Simulation summary

DFT-PBEsol gives tetragonal GePtSiTi (space group No. 99) a frequency of the lowest Γ-point optical mode (negative values denote imaginary frequencies) of 115.7 cm-1.
PET-MAD-S 1.6 (machine-learned potential) predicts that monoclinic As₂In₅P₃ (space group No. 5) has a frequency of the lowest Γ-point optical mode (negative values denote imaginary frequencies) of 67.46 cm-1.
DFT-PBEsol gives monoclinic magnesium pyrovanadate (space group No. 12) (remark: doubtful) a frequency of the lowest Γ-point optical mode (negative values denote imaginary frequencies) of 82.62 cm-1.
MACE-MPA-0 (machine-learned potential) predicts that In2SiO5 (space group Pnma) has a frequency of the lowest Γ-point optical mode (negative values denote imaginary frequencies) of 42.17 cm-1.
PET-MAD-S 1.6 (machine-learned potential) gives tetragonal BaCdPt (space group No. 129) a frequency of the lowest Γ-point optical mode (negative values denote imaginary frequencies) of 57.06 cm-1.
GFN1-xTB (tight binding) gives monoclinic AlB₃NP₃ (space group No. 6) a frequency of the lowest Γ-point optical mode (negative values denote imaginary frequencies) of -445.4 cm-1.
PET-OMat-S (machine-learned potential) predicts that tetragonal AsW (space group No. 109) (at the lattice parameters of TaAs) has a frequency of the lowest Γ-point optical mode (negative values denote imaginary frequencies) of 89.05 cm-1.
PBE0-1/3 gives orthorhombic AgCl₅Mg₂ (space group No. 63) a frequency of the lowest Γ-point optical mode (negative values denote imaginary frequencies) of -32.06 cm-1.
r2SCAN+D3(BJ) gives triclinic C₁₄H₂₂Cl₂Cu₂N₄O₂ (space group No. 2) (2 GPa) a frequency of the lowest Γ-point optical mode (negative values denote imaginary frequencies) of 37.38 cm-1.
MACE-MPA-0 (machine-learned potential) predicts that cubic AlCdCoRh (space group No. 216) has a frequency of the lowest Γ-point optical mode (negative values denote imaginary frequencies) of 170.6 cm-1.
DFT-PBEsol gives CrV2ZnN (space group P4/mmm) a frequency of the lowest Γ-point optical mode (negative values denote imaginary frequencies) of 105.3 cm-1.
WC predicts that BaSnV2O8 (space group P-3m1) has a frequency of the lowest Γ-point optical mode (negative values denote imaginary frequencies) of -78.10 cm-1.
SevenNet-l3i5 (machine-learned potential) predicts that trigonal BiCu₂In₅Ni₂ (space group No. 156) has a frequency of the lowest Γ-point optical mode (negative values denote imaginary frequencies) of 35.14 cm-1.
DFT-PBEsol predicts that cubic Al₄CoMgO₈ (space group No. 216) has a frequency of the lowest Γ-point optical mode (negative values denote imaginary frequencies) of 207.9 cm-1.
MACE-MPA-0 (machine-learned potential) gives tetragonal Cu₅Nb₈Ru₃ (space group No. 99) a frequency of the lowest Γ-point optical mode (negative values denote imaginary frequencies) of 17.90 cm-1.
MACE-MPA-0 (machine-learned potential) gives orthorhombic Al₂GaInSb₄ (space group No. 16) a frequency of the lowest Γ-point optical mode (negative values denote imaginary frequencies) of 29.59 cm-1.